Computed values

compound & case & method & remark & result \\
\hline
fluorinated β-Ga2O3(010), θ(F) = 11.6 nm⁻² & ligand transfer F* + Al(CH3)3 → CH3* + AlF(CH3)2, which hands CH3 to a top Ga atom (originally bonded to 3 F and 2 O), 1.37 nm² cell & rev-vdW-DF2//r2SCAN+rVV10 & r2SCAN+rVV10 missed its lab check on barriers; a ligand has nearly transferred in the adsorbed state; the saddle may be that of another motion; the surface is metastable, as it has a lower form & activation energy from the adsorbed state 0.14 eV \\
H-covered Si(100)-(2×1) at 1 ML (one H per dimer atom) & reaction Si-H* + HfBr4 → Si-HfBr3* + HBr (ligand exchange on a hydrogen-ended surface), 1.18 nm² cell & r2SCAN+rVV10 & not checked against measurements & activation energy from the adsorbed state 1.73 eV; ETS relative to separated reactants 1.27 eV; reverse activation energy from the adsorbed products 0.24 eV; energetic span δE, max(Ej − Ei) with state j after state i, desorption included 1.87 eV \\
a-HfO2 with a surface OH coverage of 6.7 per nm² & reaction C3H9OSi* + H* → C3H10OSi at a full inhibitor layer of methoxytrimethylsilane (bound by SiMe3(OMe) + H* → SiC3H9* + CH4O; 2.5 per nm²), 1.19 nm² cell & r2SCAN+rVV10 & this method missed its lab check on layers' densities and losses; one patch of a glass that a learned potential made & activation barrier 0.80 eV; reaction energy to the adsorbed products 0.79 eV; overall reaction energy to the desorbed, non-interacting products 2.28 eV; energy required to desorb the gaseous product 1.49 eV \\
β-Si3N4(0001) terminated with 6.0 OH and 6.0 NH groups per nm² & reaction O-H* + SiMe3(NMe2) → O-SiMe3* + HNMe2 (first ligand exchange), 1.50 nm² cell & ωB97M-V//r2SCAN+rVV10 & r2SCAN+rVV10 missed its lab check on barriers & activation energy from the adsorbed state 0.44 eV; ETS relative to separated reactants -0.44 eV; reverse activation energy from the adsorbed products 1.34 eV; energetic span δE, max(Ej − Ei) with state j after state i, desorption included 0.79 eV \\
otherwise hydrogen-terminated silicon (001)-(2×1) with one germanium atom just below the adsorption site & reaction Cl* + H* → HCl(g) (recombinative desorption) at neighbouring atoms of two dimers in one row (Si-Cl and Si-H), 2.36 nm² cell & HSE06-D3(BJ)//r2SCAN+rVV10 & r2SCAN+rVV10 missed its lab check on barriers; the products lie above the transition state & activation energy 2.97 eV; energetic span δE, max(Ej − Ei) with state j after state i, desorption included 3.17 eV \\
bare TiN(100) slab & reaction SiMe(NMe2)3 → C7H20N3Si* + H* (by C-H scission, on the surface's metal atoms; SiMe(NMe2)3 = tris(dimethylamino)(methyl)silane), 1.16 nm² cell & r2SCAN+rVV10 & this method missed its lab check on barriers & activation barrier from the adsorbed state 1.67 eV; ETS relative to the separated reactants 0.36 eV \\
amorphous SiO2 with 4.1 OH per nm² & reaction O-H* + TiBr4 → O-TiBr3* + HBr, 1.45 nm² cell & HSE06-D3(BJ)//r2SCAN+rVV10 & r2SCAN+rVV10 missed its lab check on barriers; a higher saddle may lie on the way; a lower path may exist; one patch of a glass that a learned potential made; the adsorbed and transition states count from slightly different forms of the surface; the slab has a lower form & activation barrier from the adsorbed state 0.54 eV \\
hydroxylated ZrO2 (monoclinic) (-111), 4.5 bridging OH/nm^2 & reaction O-Zr(NMe2)3* + O3 → O-Zr(NMe2)2(NMeCH2-OOOH)* (oxidant's insertion; following O-H* + Zr(NMe2)4 → O-Zr(NMe2)3* + HNMe2; the grafted Zr is bonded to two O of the surface), 1.33 nm² cell & ωB97M-V//r2SCAN+rVV10 & not checked against measurements; a higher saddle may lie on the way; a lower path may exist; an electron probably moves on adsorption; one determinant describes ozone poorly; the surface has already gained unpaired spins & activation energy from the adsorbed state 1.48 eV \\
a-Al2O3 with a surface OH coverage of 7.2 per nm² & reaction C3H9Si* + H2 → C3H10Si + H* at a full inhibitor layer of (diethylamino)trimethylsilane (bound by SiMe3(NEt2) + H* → SiC3H9* + C4H11N; 2.7 per nm²), 1.11 nm² cell & HSE06-D3(BJ)//r2SCAN+rVV10 & r2SCAN+rVV10 missed its lab check on layers' densities and losses; one patch of a glass that a learned potential made; the slab has a lower form & activation barrier from the adsorbed state 2.16 eV; ETS relative to the separated reactants 2.08 eV; adsorbed-product state energy with respect to the isolated reactants 0.98 eV; E(separated products) − E(separated reactants) 1.39 eV; energy required to desorb the gaseous product 0.40 eV \\
clean Ru(0001) surface & reaction AlH3(NMe3) → AlH2(NMe3)* + H* (AlH3(NMe3) = trihydrido(trimethylamine)aluminium), 1.01 nm² cell & RPBE//r2SCAN+rVV10 & r2SCAN+rVV10 missed its lab check on barriers & activation barrier from the adsorbed state 0.11 eV; ETS relative to the separated reactants -2.84 eV \\
otherwise H-covered Si(001)-2×1 & reaction Cl* + H* → HCl(g) (recombinative desorption) at neighbouring atoms of two dimers in one row (Si-Cl and C-H), 2.36 nm² cell & HSE06-D3(BJ)//r2SCAN+rVV10 & r2SCAN+rVV10 missed its lab check on barriers; a higher saddle may lie on the way; a lower path may exist; other bonds change too; the saddle may be that of another motion; the surface rearranged as it relaxed & activation energy 3.47 eV; reverse activation energy from the adsorbed products 0.06 eV; energetic span δE, max(Ej − Ei) with state j after state i, desorption included 3.72 eV \\
otherwise hydrogen-covered germanium (110) surface & reaction Sb(CH3)3(g) → Sb(CH3)2* + CH3* (dissociative adsorption) at two bonded surface atoms (bare Ge and bare Ge), 1.36 nm² cell & HSE06-D3(BJ)//r2SCAN+rVV10 & r2SCAN+rVV10 missed its lab check on barriers; a higher saddle may lie on the way & activation energy from the adsorbed state 1.68 eV; ETS relative to separated reactants 0.24 eV; reverse activation energy 2.70 eV \\
clean Si(001)-2×1 & reaction BH3(g) → BH2* + H* (dissociative adsorption; BH2 goes to the Si atom and H to the P atom) at the two atoms of one dimer (bare Si and bare P), 2.36 nm² cell & HSE06-D3(BJ)//r2SCAN+rVV10 & r2SCAN+rVV10 missed its lab check on barriers; a lower path may exist; its electronic state is in doubt & activation energy from the adsorbed state 1.09 eV; ETS relative to separated reactants -0.63 eV; reverse activation energy 0.54 eV \\
clean InP(110) & reaction Te (adatom) + P (top layer) → Te (top layer) + P (adatom) (an adatom's exchange into the top layer), 1.47 nm² cell & HSE06-D3(BJ)//r2SCAN+rVV10 & not checked against measurements; a lower path may exist & activation energy 1.65 eV; reverse activation energy 0.99 eV \\
clean Mo(110) surface & reaction [C6H12BO2]* + MoCl5 → Cl* + [C6H12BO2]MoCl4* at a full inhibitor layer of pinacolborane (bound by HBpin → BC6H12O2* + ½ H2; 2.6 per nm²), 1.54 nm² cell & rev-vdW-DF2//r2SCAN+rVV10 & not checked against measurements; from a constrained structure, not a true saddle; the adsorbed precursor is ionized, so this holds only at about one per cell & activation barrier from the adsorbed state 3.72 eV \\
otherwise H-covered GaN(0001) & reaction H2(g) + C2H5* → H* + C2H6(g) (exchange with a surface group; the molecule's H atom bonds to the surface group's C atom, and the rest of the molecule stays on the surface) at a surface Ga atom, H on three top atoms in four, a neighbouring Ga bears H, 1.05 nm² cell & HSE06-D3(BJ)//r2SCAN+rVV10 & not checked against measurements & activation energy from the adsorbed state 1.03 eV; ETS relative to separated reactants 0.78 eV; reverse activation energy from the adsorbed products 1.33 eV; energetic span δE, max(Ej − Ei) with state j after state i, desorption included 1.03 eV \\
Ta3N5 in the amorphous state & reaction Ta-N + H2O → Ta-OH + H-N of one molecule with one Ta-N bond, at one 1.93 Å bond picked for a low transition state and for a low product, with the attacked Ta bonded to 6 N, and the leaving N to 2 Ta at an angle of 145° to the bond & PBE0-D3(BJ) on r2SCAN+rVV10 geometries & barely checked against measurements; a learned potential made the glass; other bonds change too; probably about 0.2 eV too low, to judge by coupled cluster on molecules; the search is unsure in glasses with a metal; next to no barrier is left with zero-point energy; the attacked bond doesn't fully break & reaction barrier measured from the molecule's most stable state beside the bond 0.12 eV \\
amorphous TiO2 with 4.1 OH per nm² & reaction C4H9S* + H2O → BuSH + OH* at a full inhibitor layer of butanethiol (bound by BuSH + OH* → C4H9S* + H2O; 2.7 per nm²), 1.46 nm² cell & HSE06-D3(BJ)//r2SCAN+rVV10 & r2SCAN+rVV10 missed its lab check on layers' densities and losses; one patch of a glass that a learned potential made & activation barrier from the adsorbed state 0.65 eV; ETS relative to the separated reactants -0.08 eV; adsorbed-product state energy with respect to the isolated reactants -0.69 eV; E(separated products) − E(separated reactants) 0.35 eV; energy required to desorb the gaseous product 1.04 eV \\
amorphous WO3 slab with a surface OH density of 4.1 per nm², modeling the native oxide on tungsten & reaction O-H* + MoO2Br2 → O-MoO2Br* + HBr, 1.46 nm² cell & r2SCAN+rVV10 & this method missed its lab check on barriers; one patch of a glass that a learned potential made & activation barrier from the adsorbed state 0.66 eV; ETS relative to the separated reactants -0.13 eV \\